Computed values

Crystal	Case	Method	Remark	Minimum bond length from adsorbed-species zinc to surface ruthenium [Å]	max. Zn-C bond length (adsorbate) [Å]	Intramolecular C–C bond length of the adsorbed species [Å]
Zn(C2H5)2 on Ru(0001) with 4.9 preadsorbed C2H5 per nm²	1.02 nm² surface supercell	rev-vdW-DF2	an adsorbed state may be short-lived; the layer has a lower arrangement that the search missed; the search may have missed a lower arrangement of the layer	2.58	2.06	1.53